r2SCAN+rVV10 run on niobium(V) oxide(010) slab (Pmmn, no. 59), 19.3-Å-thick slab finished: CBM depth below vacuum = 4.48 eV; vs experiment: Nb2O5 (phase not stated): electron affinity = 4.33 eV
PBE+D3(BJ) run on SnSi5C6 (P3m1, no. 156), Sn-site In, sublattice concentration 1/4 (remark: doubtful: it includes the strain energy of another functional's geometry) finished: ΔE_sub = 0.72 eV
MACE-MPA-0 (machine-learned potential) run on Cd2ZnCuGe2O8 (Pm, no. 6) finished: ΔE_f = -1.37 eV per atom
LDA run on MoAlSi (P3_212, no. 153) finished: DOS within ~0.2 eV of E_F = 0.520 states/eV per atom
PBE+D4 run on AlInGa6Sb8 (F-43m, no. 216) (remark: doubtful: it includes the strain energy of another functional's geometry) finished: ΔE_f = -0.06 eV per atom
GGA-PBE run on MoGe(001) slab (P2_13, no. 198), 5.0-Å-thick slab finished: E_surf = 1.47 J/m2
LDA run on FeTeSe (Pmn21) finished: energy relative to the composition-weighted average of FeTe2 and FeSe2 in their Pnnm forms = 34.60 meV atom⁻¹
revPBE run on W2Mo2S3Se5 (P3m1, no. 156), W-site Sc (next to 6 Se), sublattice concentration 1/6 (remark: doubtful) finished: total spin magnetic moment of the cell = 0.311 μ_B, maximum spin magnetic moment on a single atom = 0.083 μ_B
PBE+D3 run on AlB2N2P (Imm2), (100) surface, 4.0 Å film (remark: doubtful: it includes the strain energy of another functional's geometry) finished: E_surf = 1.35 J/m2
GGA-PBE run on TaW2N3 (P-6m2, no. 187) finished: DOS within ~0.4 eV of E_F = 0.456 states/eV per atom
GGA-PBE run on NaLiH4N2(010) slab (Fdd2, no. 43), 10.5-Å-thick slab finished: E_vac − E_VBM = 3.86 eV
SevenNet-l3i5 (machine-learned potential) run on anatase iridium oxide(110) slab, 8.2-Å-thick slab finished: E_surf = 1.21 J/m2